bare, unpassivated (110) RuAl, surface Ru atom (bonded to 6 Al and 4 Ru, and to Mo of the adsorbate; 0.3 Å below the adsorbate-free surface's top heavy atom) beside intact adsorbed MoF6, surface coverage 1.00 nm⁻²; RPBE ΔSCF on r2SCAN+rVV10 geometries (remark: its lab check passed, but had no case like this; partly dissociated, with a bond stretched by over 18%; at best metastable, as a reacted form is lower); Ru 3d5/2 relative binding energy (substrate line set to zero) 0.52 eV